DFT results

r2SCAN predicts that La2Rh2Ga in Cmce has a heat of formation of -0.8 eV per atom.

Experimentally, TiSi2 (orthorhombic, Fddd) has a formation enthalpy of -42.9 kcal/mol. r2SCAN predicts that C49-titanium disilicide has a heat of formation of -0.5 eV per atom.

PBE gives the (100) facet of tetragonal BaNiSn₃ in I4mm, #107 (without spin polarization) a surface energy per unit area of 0.6 J m-2.

r2SCAN gives hexagonal Cs₂Pt₃CdTl₄ in P6/mmm, #191 an energy relative to competing phases of -17 meV per atom.

PBE gives KTh2Si6 in P6/mmm a magnetization M of 0.0 μB/atom.

HSE06 predicts that hexagonal strontium gallate in P6₃22, #182 has a theoretical Eg^dir of 4.43 eV.

r2SCAN+D4 predicts that tetragonal NbBO₄ in I4₁/amd, #141 has a magnetization M of 0.0 μB/atom.

r2SCAN gives Ac2TeO6 in P321 a volume of 16 Å^3/atom.

r2SCAN gives PaIr3B2 in P6/mmm (remark: the magnetic order is undecided) a magnetization M of 0.1 μB/atom.

r2SCAN predicts that K2SbF5 in Cmcm has a ρ_calc of 3.62 g cm⁻³, an energy relative to competing phases of -40 meV per atom and a cohesive energy (E_coh) of 3.91 eV per atom.

HSE06 gives monoclinic CaLaI₅ in P2/m, #10 a theoretical band gap Eg of 2.6 eV.

HSE06+D3 gives PdP2 in C2/c a magnetization M of 0.0 μB/atom.